Calculated properties

- O_i point defect near the interface of a-HfO2 on a-In2O3, 1.7 Å into the amorphous HfO2 from interface 2, bonded to 2 In + 1 O at charge +2, bonded to 2 Hf + 1 In at charge -2: HISS (remark: one site in one model; includes a wider rearrangement of the stack; the defect moves or rebonds away from this site; not converged with the cell's size; the same calculation in HSE06 missed its lab check) (0/-2) charge transition level above the VBM of amorphous In2O3 1.98 eV